Simulation summary

crystal, symmetry, system, functional, remark, average nearest-neighbour interatomic distance [Å], separation of the film's two opposite outermost atomic planes [Å], smallest interatomic separation [Å]
Y2Se3, Fddd, "(001) surface, 6.0 Å film", HSE06 hybrid DFT, -, 2.758, 3.998, 2.718
Ba₈Ca, I4/mmm, "(1 0 0)-oriented surface, thickness t = 12.8 Å", r2SCAN meta-GGA, "doubtful: the cells may differ in a second way, such as a distortion that only some of them made, so their differences needn't come from the stated change", 4.251, 11.10, 4.185
SrRuIrGa₂, I4̄m2, "(1 0 0)-oriented surface, thickness t = 8.5 Å", r2SCAN meta-GGA, -, 2.603, 6.944, 2.432
Mg₂AgInS₄, Cm, "(0 1 0)-oriented surface, thickness t = 4.1 Å", HSE06 hybrid DFT, -, 2.374, 2.807, 2.327